First-principles data

Q: What does HSE06 give for the fluorine-hydrogen pair (F_i–H_i) in InGaZnO4 in P2/m (Ga and Zn ordered in rows, charge +1, spin 1/2, about C1 symmetry, nucleus: Ga with 4 O at 1.81 to 1.86 Å, 2.6 Å from the atom with the most spin) (remark: a lower, rearranged state exists; the isotropic part lacks core polarization)?
A: The isotropic ⁶⁹Ga hyperfine coupling a is -48.4 MHz and the axial ⁶⁹Ga hyperfine coupling b (A∥ = a + 2b) is -0.84 MHz.

Task: estimate the HSE06 result for the arsenic-vacancy pair (As_N–v_Ga) in α-GaN (charge -2, spin 1/2, about Cs symmetry, nucleus: Ga with 4 N at 1.87 to 1.97 Å, 3.38 Å from the atom with the most spin, mean of 2 alike) (remark: the isotropic part lacks core polarization).
Answer: isotropic ⁶⁹Ga hyperfine coupling a -19.9 MHz and axial ⁶⁹Ga hyperfine coupling b (A∥ = a + 2b) -0.21 MHz

Q: What does DD-PBE0 on HSE06 geometries give for the fluorine-vacancy pair (F_O–v_Ga) in beta-Ga2O3 (charge -1, spin 1/2, on the Ga site with 4 O at a mean 1.84 Å and the O site with 3 Ga at a mean 1.91 Å, about Cs symmetry, nucleus: Ga with 6 O at 1.96 to 2.04 Å, part of the defect, 3.71 Å from the atom with the most spin) (remark: the isotropic part lacks core polarization)?
A: The isotropic ⁶⁹Ga hyperfine coupling a is -1.75 MHz and the axial ⁶⁹Ga hyperfine coupling b (A∥ = a + 2b) is 0.38 MHz.

Task: estimate the r2SCAN on HSE06 geometries result for interstitial N in zinc-blende GaAs in F-43m (charge 0, spin 1/2, about C2v symmetry, nucleus: Ga with 1 N at 1.92 Å and 3 As at 2.42 to 2.56 Å, 3.01 Å from the atom with the most spin, mean of 2 alike) (remark: the isotropic part lacks core polarization; in a test radical the isotropic part was over 25% off the all-electron value).
Answer: isotropic ⁶⁹Ga hyperfine coupling a 155 MHz and axial ⁶⁹Ga hyperfine coupling b (A∥ = a + 2b) 5.81 MHz

Task: estimate the PBEsol on HSE06 geometries result for the vacancy-vacancy pair (v_Ga–v_P) in cubic GaP (charge +1, spin 1/2, about Cs symmetry, nucleus: Ga with 4 P at 2.31 to 2.41 Å, 4.48 Å from the atom with the most spin, mean of 2 alike) (remark: the isotropic part lacks core polarization).
Answer: isotropic ⁶⁹Ga hyperfine coupling a -13.4 MHz and axial ⁶⁹Ga hyperfine coupling b (A∥ = a + 2b) -0.38 MHz

Task: estimate the DD-PBE0 on HSE06 geometries result for a gallium atom occupying a silicon lattice site (Ga_Si) in α-quartz SiO2 (charge +1, spin 1, about C1 symmetry, nucleus: Ga with 4 O at 1.74 to 1.93 Å, part of the defect, 1.89 Å from the atom with the most spin) (remark: HSE06, which gave the structure, may spread the hole too far; the isotropic part lacks core polarization).
Answer: isotropic ⁶⁹Ga hyperfine coupling a -72.3 MHz and axial ⁶⁹Ga hyperfine coupling b (A∥ = a + 2b) 1.04 MHz